DFT results

aluminium trichloride, two-dimensional crystal by PET-OMat-S (machine-learned potential) => lowest zone-center optical phonon frequency (negative if imaginary) 106.2 cm-1
GaAu3In3Sb (R3m, rhombohedral) by MACE-MPA-0 (machine-learned potential) => lowest zone-center optical phonon frequency (negative if imaginary) 24.43 cm-1
Be2CaAs2 (P-3m1, trigonal) by GGA-PBE => lowest zone-center optical phonon frequency (negative if imaginary) 81.77 cm-1, relative permittivity ε_r (electronic contribution, averaged over directions) 10.43, zero-frequency electronic refractive index (directional average) 3.229
Pb4Sb2O (I4/mmm, tetragonal) by MACE-MPA-0 (machine-learned potential) => lowest zone-center optical phonon frequency (negative if imaginary) -117.8 cm-1